DFT results

compound; space group; case; theory; remark; result
loss of one H atom from adsorbed CH3CHC to the surface, forming CH2CHC* and H*, on Al-terminated RuAl(100); -; -; r2SCAN+rVV10//rev-vdW-DF2; the same calculation in rev-vdW-DF2 missed its lab check; activation barrier from the adsorbed reactant 1.21 eV
gas-phase dissociative electron attachment e⁻ + Ir(allyl)(CO) → Ir(CO)⁻ + allyl; -; -; CCSD(T)//ωB97X-D3(BJ); not checked against measurements; thermochemical threshold energy at 0 K 1.58 eV
Ni(111) with adsorbed cyclo-CH(O)CHCHCHCH; -; -; r2SCAN+rVV10//rev-vdW-DF2; the same calculation in rev-vdW-DF2 missed its lab check; formation energy (against H2O(g), CH4(g) and H2(g)) 5.68 eV
clean TiN(100); -; "surface Ti atom (bonded to 5 N, and to N of the adsorbate; 0.1 Å above the adsorbate-free surface's top heavy atom) beside the adsorbed product of the step HfCp(NMe2)3 → Hf(C5H5)(NMe2)2* + NMe2*, adsorbed at a surface density of 0.86 × 10¹⁴ per cm²"; r2SCAN ΔSCF on r2SCAN+rVV10 geometries; "its lab check passed, but had no case like this; the program warned about the relaxation's electronic state; its calibration, in a metal, may not carry over; the product may have lower forms"; core-level Ti 2p3/2 binding energy (from the Fermi level, calibrated to one measured line) 455.23 eV
Ir; #225; randomly distributed C interstitials, defect-to-lattice-site ratio 12.0:100; PBEsol; -; "density 21.4 g/cm³; volume change from the perfect crystal with as many sites (uncertain by 0.5 points or more) 6.9 %"
isolated P⁰–Mn⁰ atom pair; -; most stable electronic state found within the spin-unrestricted approach; scalar-relativistic CCSD(T); unlike r2SCAN's; "net number of unpaired spins (1.2 Å apart) 4; net number of unpaired spins (1.3 Å apart) 2; net number of unpaired spins (1.5 Å apart) 2; net number of unpaired spins (1.6 Å apart) 2"
Si(100)-(2×1):Cl with one Cl per dimer atom; -; etch step (*Si)2(*SiCl)Si• + CHF3(g) → (*Si)2(*SiCl)SiF + CHF2(g) (the dangling bond taking F from CHF3), lateral cell size: 1.18 nm²; HSE06-D3(BJ)//r2SCAN+rVV10 with a ωB97M-V cluster correction; not checked against measurements; "adsorption energy before reaction (negative if bound) -0.15 eV; reaction energy (from the separated reactants to the separated products) -0.25 eV; reaction energy (from the separated reactants to the adsorbed products, before desorption) -0.36 eV; desorption energy of the gaseous product 0.11 eV"
(101) surface of α-cristobalite SiO2 with 4.9 Si–H bonds per nm²; -; reaction Si-H* + SiMe3(NMe2) → Si-NMe2* + SiHMe3 (SiMe3(NMe2) = (dimethylamino)trimethylsilane), 1.63 nm² periodic slab model; ωB97M-V//r2SCAN+rVV10 with a CCSD(T) cluster correction; r2SCAN+rVV10 missed its lab check on barriers; transition-state energy (relative to the separated reactants) 1.05 eV
α-Al2O3; #167; In substitutional on Al (InAl), charge -1, spin 1/2, about C3 symmetry, nucleus: O with 3 Al at 1.82 to 1.93 Å and 1 In at 2.34 Å, 2.34 Å from the atom with the most spin, mean of 3 alike; HSE06; this charge is never the stable one; net p spin on the atom (in its PAW sphere) 0.014 electrons
hydrogen-covered 4H-SiC(0001); -; reaction H(g) + H* → H2(g) (abstraction by a radical) at a surface Si atom, 0.98 nm² simulation cell; r2SCAN+rVV10; -; "zero-point correction to the adsorption energy before reaction 0.00 eV; zero-point correction to the reaction energy (from the separated reactants to the separated products) 0.03 eV"
gaseous WH2Cl3; -; name: trichlorodihydridotungsten; ωB97M-V//ωB97X-D3(BJ); not checked against measurements; anion vertical detachment energy 3.27 eV
gaseous TiCp(OH)3⁺; -; doublet, cation of: (cyclopentadienyl)trihydroxotitanium; ωB97X-D3(BJ); -; "lowest Hirshfeld spin population on one hydroxo ligand 0.00; highest Hirshfeld spin population on one hydroxo ligand 0.05"
gaseous LaS⁺; -; singlet, cation of: lanthanum monosulfide; ωB97X-D3(BJ); -; La-S distance 2.318 Å
Ga at the Σ5 (310)[001] symmetric tilt grain boundary in fcc Cu; -; one solute atom per 0.81 nm²; RPBE; only its sign in r2SCAN was checked against measurements; Rice-Wang change in the work of separation per solute atom (negative if embrittling) (solute left where the cleavage finds it) -0.18 eV
interstitial F in a metal/insulator/metal stack of amorphous SiO2 between Ru(0001) electrodes, with 1.1 more O per nm²; -; N = 10.5×10¹³ cm⁻², 1.7 Å from the electrode's outermost plane at interface 1; HSE06; "one site in one model; run without spin"; "number of Bader electrons that the electrode gains from the defect -0.66; Bader charge of the F atom -0.69 e"
near-surface diffusion of S away from the bulk in Ni/Si-terminated NiSi(111); -; axes b < a < c, 1.3 S atoms/nm², from its most stable site up to 2.15 Å deep to that on the surface; BEEF-vdW on rescaled rev-vdW-DF2 geometries; "not checked against measurements; a whole plane shifted sideways, so it may depend on the slab's size; metastable, as a structure with a displaced host atom lies over 1 eV lower; the saddle leads to a state with a displaced host atom"; overall barrier (without zero-point energy) 0.03 eV